Calculated properties

amorphous In-Ga-O with In:Ga = 1:1, Ga atom (neighbours O at 1.85, 1.85 and 1.92 Å; H at 1.54 Å; nearest metal In at 3.04 Å; 1.54 Å from the defect) at interstitial H (charge -1; as H on metal; nearest metals Ga at 1.5 Å, Ga at 2.6 Å, Ga at 2.9 Å, In at 2.9 Å and Ga at 3.0 Å)
functional: LAK on r2SCAN geometries
remark: such values missed their lab check; a learned potential made the glass; usually not the lowest form at this charge; includes a lasting rearrangement of the glass
quadrupole coupling C_Q of ⁷¹Ga: -23.9 MHz
field-gradient asymmetry η: 0.29

amorphous Ga-Zn oxide (Ga:Zn = 2:1), Ga atom (bonded to 5 O; 2.59 Å from the defect) at interstitial H (charge -1; as a hydroxyl; nearest metals Ga at 2.4 Å, Ga at 2.6 Å, Ga at 2.9 Å, Zn at 3.0 Å and Ga at 3.1 Å)
functional: DFT (r2SCAN)
remark: such values missed their lab check; a learned potential made the glass; metals trap two of the electrons
quadrupole coupling C_Q of ⁷¹Ga: -10.0 MHz
field-gradient asymmetry η: 0.87

amorphous In-Ga-O with In:Ga = 2:1, Ga atom (neighbours O at 1.83, 1.84 and 1.86 Å; H at 1.61 Å; nearest metal Ga at 3.06 Å; 1.61 Å from the defect) at an O vacancy holding two H (charge +2; as one H on metal and a hydroxyl; the missing O was bonded to 2 In and 2 Ga; nearest metals Ga at 1.8 Å, Ga at 1.9 Å, In at 2.7 Å, In at 3.2 Å and Ga at 3.5 Å)
functional: DFT (r2SCAN)
remark: such values missed their lab check; a learned potential made the glass; includes a lasting rearrangement of the glass
quadrupole coupling C_Q of ⁷¹Ga: 13.2 MHz
field-gradient asymmetry η: 0.52

amorphous Ga-Zn oxide (Ga:Zn = 5:1), Ga atom (with a share of the trapped electrons; neighbours O at 1.86, 1.93 and 1.93 Å; nearest metal Ga at 2.46 Å; 1.7 Å from the defect) at an O vacancy with one H 2.1 Å away (charge -1; as H on metal; the missing O was bonded to 3 Ga; the metals nearest to the vacant site are Ga at 1.5 Å, Ga at 1.7 Å, Ga at 2.5 Å, Ga at 3.5 Å and Zn at 3.5 Å)
functional: DFT (r2SCAN)
remark: such values missed their lab check; a learned potential made the glass; metals trap two of the electrons
quadrupole coupling C_Q of ⁷¹Ga: -25.7 MHz
field-gradient asymmetry η: 0.40

amorphous In-Ga-Zn-O (In:Ga:Zn = 2:3:1), Ga atom (bonded to 5 O; 3.12 Å from the defect) at interstitial H (charge -1; as H on metal; nearest metals In at 1.9 Å, In at 1.9 Å, In at 2.8 Å, Ga at 3.0 Å and Ga at 3.1 Å)
functional: DFT (r2SCAN)
remark: such values missed their lab check; a learned potential made the glass; usually not the lowest form at this charge; includes a lasting rearrangement of the glass
quadrupole coupling C_Q of ⁷¹Ga: 11.4 MHz
field-gradient asymmetry η: 0.86

amorphous In-Ga-Zn oxide (In:Ga:Zn = 1:4:1), Ga atom (bonded to 4 O; 2.52 Å from the defect) at interstitial H (charge -1; as a hydroxyl; nearest metals Ga at 2.5 Å, In at 2.7 Å, In at 2.8 Å, In at 3.2 Å and Ga at 3.2 Å)
functional: LAK on r2SCAN geometries
remark: such values missed their lab check; a learned potential made the glass; metals trap two of the electrons, and in HSE06 such forms are almost never as stable as charge +1
quadrupole coupling C_Q of ⁷¹Ga: 11.4 MHz

amorphous In-Ga-O with In:Ga = 1:2, Ga atom (bonded to 5 O; 3.01 Å from the defect) at interstitial H (charge -1; as H on metal; nearest metals In at 1.8 Å, In at 1.9 Å, Ga at 2.6 Å, Ga at 3.0 Å and Ga at 3.1 Å)
functional: HSE06 on r2SCAN geometries
remark: such values missed their lab check; a learned potential made the glass; usually not the lowest form at this charge; includes a lasting rearrangement of the glass
quadrupole coupling C_Q of ⁷¹Ga: 7.6 MHz

amorphous Ga2O3, Ga atom (bonded to 5 O; 3.79 Å from the defect) at interstitial H (charge +1; as a hydroxyl; nearest metals Ga at 2.3 Å, Ga at 2.3 Å, Ga at 2.5 Å, Ga at 2.5 Å and Ga at 3.1 Å)
functional: DFT (r2SCAN)
remark: such values missed their lab check; a learned potential made the glass
quadrupole coupling C_Q of ⁷¹Ga: 8.0 MHz
field-gradient asymmetry η: 0.63

amorphous Ga-Zn-O with Ga:Zn = 1:1, Ga atom (bonded to 4 O at 1.83 to 1.87 Å) (the lower in coupling of 2 such), pristine, quenched model 7
functional: LAK on r2SCAN geometries
remark: such values missed their lab check; a learned potential made the glass
quadrupole coupling C_Q of ⁷¹Ga: 14.9 MHz

amorphous In-Ga-O with In:Ga = 1:5, Ga atom (bonded to 4 O at 1.84 to 1.87 Å), pristine, quenched model 6
functional: r2SCAN with semicore states
remark: such values missed their lab check; a learned potential made the glass
quadrupole coupling C_Q of ⁷¹Ga: -18.8 MHz

amorphous In-Ga-Zn oxide (In:Ga:Zn = 1:2:1), Ga atom (bonded to 5 O; 3.35 Å from the defect) at an O vacancy holding two H (charge 0; as two H on metals; the missing O was bonded to 2 In, 1 Ga and 1 Zn; nearest metals Zn at 2.1 Å, In at 2.2 Å, Ga at 2.3 Å, In at 2.4 Å and In at 3.3 Å)
functional: DFT (r2SCAN)
remark: such values missed their lab check; a learned potential made the glass
quadrupole coupling C_Q of ⁷¹Ga: -19.0 MHz
field-gradient asymmetry η: 0.51

amorphous Ga-Zn-O with Ga:Zn = 1:2, Ga atom (bonded to 4 O; 2.46 Å from the defect) at interstitial H (charge -1; as H on metal; nearest metals Zn at 1.6 Å, Zn at 2.0 Å, Zn at 2.4 Å, Ga at 2.5 Å and Ga at 2.9 Å)
functional: LAK on r2SCAN geometries
remark: such values missed their lab check; a learned potential made the glass; usually not the lowest form at this charge; includes a lasting rearrangement of the glass
quadrupole coupling C_Q of ⁷¹Ga: 22.7 MHz